{"compound": "the reaction MoOBr2* → MoOBr* + Br* on Mo(111)", "method": "optB88-vdW//rev-vdW-DF2", "remark": "the same calculation in rev-vdW-DF2 missed its lab check; the saddle has no imaginary mode on a rigid slab", "intrinsic activation energy of the surface step, from the adsorbed reactant [eV]": 0.15}